Computed values

[r²SCAN on r²SCAN+rVV10 geometries] α-cristobalite SiO2(101) with 4.9 single silanols per nm², C atom (in C2H5OSb; bonded to 3 H and C) of the adsorbed product of the step O-Sb(OEt)2* + H → O-Sb(OEt)* + EtOH (earlier: Sb(OEt)3 binds at O-H and loses OEt as EtOH), coverage 0.61 per nm² (remark: the product may have lower forms; less sure, as electrons probably drifted into a level that the hole pulls down): Bader charge of C with the core hole (hole charge included) = -1.11 e, adsorbate Bader electron gain in the core-hole state (overstates charge transfer) = 0.07